formula, symmetry, case, method, result
TiNb3C2N2, I4/mmm, "Nb-site Sb (Sb_Nb) (next to 2 C and 4 N), 1 of 12 replaced", PBEsol, substitution energy 5.76 eV
NbNi2, I4/mmm, "neutral Nb vacancy (V_Nb), supercell of 27 atoms", HSE06, DOS near EF (about ±0.4 eV) 0.532 states/eV per atom